First-principles data

Calculations on Nd on Li's site in LiTlNd2Mo4O16 (C2/c) with r2SCAN with HSE06 band edges (remark: further charges may be stable) yield a unpaired electrons outside 4f shells (charge 0) of 2.